DFT results

compound & symmetry & theory & result \\
\hline
MoW$_{2}$C$_{3}$ & #155 & PBE & electronic DOS in a window of about ±0.4 eV centered on the Fermi energy 0.180 states/eV per atom; free-carrier plasma energy averaged over all directions 3.131 eV; unscreened plasma energy in the basal plane 3.382 eV; unscreened plasma frequency along c 2.557 eV; mean ρ$_{0}$ × λ over crystal directions 25.99 10⁻¹⁶ Ω m²; resistivity–mean free path product in the basal plane 22.71 10⁻¹⁶ Ω m² \\
PtCu$_{4}$ & #71 & MACE-MPA-0 (machine-learned potential) & formation enthalpy -0.08 eV atom⁻¹ \\